Computed values

compound & system & theory & remark & result \\
\hline
pristine NiSi(010) in the Pnma setting with b as the smallest lattice parameter & C atom (bonded to 3 C and Ru) of intact adsorbed Ru(EtCp)2, coverage 0.44 per nm² & r²SCAN ΔSCF on r²SCAN+rVV10 geometries & its lab check passed, but had no case like this; the thin slab distorts; the surface is metastable, as it has a lower form; partly dissociated, with a bond stretched by over 18% & EB(C 1s) (EF = 0, calibrated to one experimental line) 284.75 eV \\
TMS-functionalized α-cristobalite SiO2(101) with 2.4 O-TMS and 2.4 OH per nm² & surface C atom (bonded to 3 H, and to N of the adsorbate; 1.0 Å below the adsorbate-free surface's top heavy atom) beside reacted NH (turned into CH4N (with CH3 from the slab, on Si)), coverage 0.61 per nm² & PBEsol ΔSCF on r²SCAN+rVV10 geometries & its lab check passed, but had no case like this; one of several forms of this termination; other products may be lower & binding energy Eb of the carbon 1s level with respect to the vacuum level of the surface without adsorbates (calibrated to one measured line) 290.66 eV \\
NH-terminated TiN(111) (1 ML of NH on the sites of the next N layer) & C atom (bonded to 3 H and Al; one of 3 alike) of intact adsorbed AlMe3, coverage 1.08 per nm² & PBEsol ΔSCF on r²SCAN+rVV10 geometries & its lab check passed, but had no case like this; an idealized termination; the hole is probably overscreened in this small cell & EB(C 1s) (EF = 0, calibrated to one experimental line) 283.76 eV \\
hydroxylated rutile SnO2(110) with 4.7 terminal and 4.7 bridging OH per nm² & C atom (in C2H5O; bonded to 3 H and C) of the adsorbed product of the step OH* + EtOH → OEt* + H2O, coverage 0.78 per nm² & r²SCAN ΔSCF on r²SCAN+rVV10 geometries & its lab check passed, but had no case like this; the product may have lower forms & binding energy Eb of the carbon 1s level with respect to the vacuum level of the surface without adsorbates (calibrated to one measured line) 289.79 eV \\
(2×2) phase of fcc-site O on Ir(111) at 1/4 ML coverage & C atom (bonded to 3 H and N; one of 2 alike) of intact adsorbed SiH3(NMe2), coverage 0.98 per nm² & r²SCAN ΔSCF on r²SCAN+rVV10 geometries & its lab check passed, but had no case like this; at best metastable, as a reacted form is lower & EB(C 1s) (EF = 0, calibrated to one experimental line) 285.06 eV \\
hydroxylated α-Al2O3(0001) surface with 15.3 bridging OH groups per nm² & C atom (in a molecule with no bond to the surface; bonded to 2 H, N and C) of intact adsorbed BuNH2, coverage 0.73 per nm² & PBEsol ΔSCF on r²SCAN+rVV10 geometries & - & binding energy Eb of the carbon 1s level with respect to the vacuum level of the surface without adsorbates (calibrated to one measured line) 290.37 eV \\
uncovered (111) face of copper & C atom (in C2H6N; bonded to 3 H and N; one of 2 alike) of reacted Sn(NMe2)4 (split into C6H18N3Sn (on Cu) and C2H6N (on Cu)), coverage 0.67 per nm² & r²SCAN ΔSCF on r²SCAN+rVV10 geometries & its lab check passed, but had no case like this; other products may be lower & EB(C 1s) (EF = 0, calibrated to one experimental line) 284.95 eV \\
bare Pd(111) & C atom (in CH3; bonded to 3 H, and to Pd of the surface; one of 2 alike) of reacted InMe3 (split into CH3In (on Pd) and 2 × CH3 (on Pd)), coverage 0.95 per nm² & r²SCAN ΔSCF on r²SCAN+rVV10 geometries & its lab check passed, but had no case like this; other products may be lower & EB(C 1s) (EF = 0, calibrated to one experimental line) 282.89 eV \\
Ru(0001) with a quarter monolayer of atomic oxygen adsorbed at hcp hollows in a (2×2) arrangement & C atom (bonded to H and 2 C) of intact adsorbed 2,2,6,6-tetramethyl-3,5-heptanedione (enol), coverage 0.57 per nm² & PBEsol ΔSCF on r²SCAN+rVV10 geometries & its lab check passed, but had no case like this & EB(C 1s) (EF = 0, calibrated to one experimental line) 284.13 eV \\
bare Si0.5Ge0.5(100), with buckled dimers (p(2×2)) & C atom (bonded to O and 2 C, and to Ge of the surface) of intact adsorbed acetylacetone (enol), coverage 0.82 per nm² & r²SCAN ΔSCF on r²SCAN+rVV10 geometries & one random arrangement of the alloy & binding energy Eb of the carbon 1s level with respect to the vacuum level of the surface without adsorbates (calibrated to one measured line) 290.51 eV \\
fluorinated monoclinic HfO2(-111), with 18.3 F per nm² & C atom (bonded to 3 H and C; C-C 1.53 Å; one of 3 alike) of intact adsorbed Hf(NEtMe)4, coverage 0.76 per nm² & PBEsol ΔSCF on r²SCAN+rVV10 geometries & its lab check passed, but had no case like this; the surface is metastable, as it has a lower form; a bond of the surface opens & binding energy Eb of the carbon 1s level with respect to the vacuum level of the surface without adsorbates (calibrated to one measured line) 290.92 eV \\
uncovered (110) face of tantalum & C atom (in C2H6N; bonded to 3 H and N; one of 2 alike) of the adsorbed product of the step Ti(NMe2)4 → Ti(NMe2)3* + NMe2*, coverage 0.81 per nm² & r²SCAN ΔSCF on r²SCAN+rVV10 geometries & its lab check passed, but had no case like this; the product may have lower forms & EB(C 1s) (EF = 0, calibrated to one experimental line) 285.48 eV \\
bare Ge(100), with buckled dimers (p(2×2)) & C atom (in C5H5; bonded to H and 2 C; C-C 1.36 to 1.45 Å; one of 2 alike) of the adsorbed product of the step MgCp2 → Mg(C5H5)* + C5H5*, coverage 0.78 per nm² & r²SCAN ΔSCF on r²SCAN+rVV10 geometries & its lab check passed, but had no case like this; the product may have lower forms & binding energy Eb of the carbon 1s level with respect to the vacuum level of the surface without adsorbates (calibrated to one measured line) 288.89 eV \\
(2×2) phase of fcc-site O on Pt(111) at 1/4 ML coverage & C atom (in C9H9O3Ru; bonded to O and Ru, and to Pt of the surface; C-O 1.17 Å, C-Ru 2.18 Å, C-surface Pt 2.02 Å) of the adsorbed product of the step Ru(dmbd)(CO)3 → C9H9O3Ru* + H* (Ru(dmbd)(CO)3 dissociates at a C-H bond of one of the diene's methyls; dmbd = 2,3-dimethylbutadiene), coverage 0.94 per nm² & r²SCAN ΔSCF on r²SCAN+rVV10 geometries & its lab check passed, but had no case like this; the program warned about the relaxation's electronic state; the product may have lower forms & EB(C 1s) (EF = 0, calibrated to one experimental line) 285.51 eV \\
clean AlN(10-10) & C atom (in C8H24N4Ta; bonded to 3 H and N; C-N 1.46 Å; one of 2 alike) of reacted Ta(NMe2)5 (split into C8H24N4Ta (on Al and N) and C2H6N (on Al)), coverage 0.59 per nm² & PBEsol ΔSCF on r²SCAN+rVV10 geometries & its lab check passed, but had no case like this; other products may be lower & binding energy Eb of the carbon 1s level with respect to the vacuum level of the surface without adsorbates (calibrated to one measured line) 292.05 eV \\
ZrO2(-111) (monoclinic, hydroxylated, bridging OH at 4.5 nm⁻²) & C atom (bonded to O, and to Zr of the surface) of intact adsorbed CO, coverage 0.75 per nm² & PBEsol ΔSCF on r²SCAN+rVV10 geometries & its lab check passed, but had no case like this; less sure, as electrons probably drifted into a level that the hole pulls down & binding energy Eb of the carbon 1s level with respect to the vacuum level of the surface without adsorbates (calibrated to one measured line) 293.05 eV \\